DFT results

Ti-Al compound Ti5Al11 (P4mm), neutral Ti_{Al} (site 1 of 7), 32-atom cell, Ti-rich; HSE (remark: doubtful: it includes the strain energy of another functional's geometry); ΔEf -0.32 eV
SrInClBr2 (P21/m), neutral V_{Cl}, 30-atom cell, from the pure elements; GGA-PBEsol (remark: doubtful: a label or description may not fit the structure that was computed); ΔEf 3.20 eV
Pb5SnSSe5 (P1), neutral V_{Se} (site 2 of 5), 36-atom cell, from the pure elements; TM (remark: doubtful: it includes the strain energy of another functional's geometry); ΔEf 2.46 eV
In4Ga3As6Sb (R3m), neutral V_{In} (site 4 of 4), 42-atom cell, from the pure elements; SevenNet-l3i5 (machine-learned potential); ΔEf 1.92 eV
Au4In2Sb (P21/m), neutral In-on-Sb antisite, 28-atom cell, from the pure elements; GGA-PBEsol; ΔEf -0.21 eV
La-Zn-Sn compound La5Zn2Sn (I4/mcm), neutral La_{i}, 32-atom cell, from the pure elements; r²SCAN; ΔEf 0.96 eV
Co-Pd-Ni compound Co5PdNi6 (Cmmm), neutral V_{Co} (site 2 of 3), 36-atom cell, from the pure elements; r²SCAN; ΔEf 1.72 eV
Y4SbBi3 (P2/c), neutral V_{Sb}, 32-atom cell, from the pure elements; PET-OMat-S (machine-learned potential); ΔEf 3.29 eV